Calculated properties

FeLaCa2O6 (#225) by r2SCAN+SOC (remark: not the ground state) → max. atomic spin moment m_s 2.631 μ_B, largest orbital moment magnitude on any atom 0.005 μ_B
HgCdCaF6 (#44) by TM → calculated bandgap energy 2.64 eV
TaAu (P4/nmm) by MACE-MPA-0 (machine-learned potential) (remark: without LO-TO splitting) → highest phonon wavenumber at q = 0 (without LO–TO splitting) 124 cm-1
Ga2Ni2MgLa (#164) by HSEsol → calculated bandgap energy 0.00 eV
AlHf2 (#194) by rev-vdW-DF2 (remark: without LO-TO splitting) → highest phonon wavenumber at q = 0 (without LO–TO splitting) 298 cm-1
ZrMnCu2Se4 (#38), with the lattice vectors of Cu2MnZrS4 by HSE06 (remark: doubtful) → max. atomic spin moment m_s 4.341 μ_B
Zn3CdSe2Te2 (#160), under uniaxial strain of +2.25% in the [11-20] direction by PBEsol → strain energy 2.282 meV per atom, uniaxial tensile stress (negative in compression) 1.230 GPa
CdK2SiTe4 (#121), +3.6% [110]/[001] shear strain by r2SCAN+D4 → mean electronic dielectric constant ε_∞ 6.036, zero-frequency electronic refractive index (directional average) 2.457
CaSr2 (#139) by HSE06 (remark: doubtful: it includes the strain energy of another functional's geometry) → enthalpy of formation 0.03 eV atom⁻¹
Sc3Y2GaN6 (P-6m2) by PET-MAD-S 1.6+D3(BJ) (machine-learned potential) → enthalpy of formation -1.71 eV atom⁻¹
Ga2ZnBaSi (#119) by r²SCAN → enthalpy of formation -0.35 eV atom⁻¹
ZnRuZrSc (#216) by MACE-MPA-0 (machine-learned potential) → lowest optical phonon frequency at Γ (imaginary shown as negative) 93.67 cm-1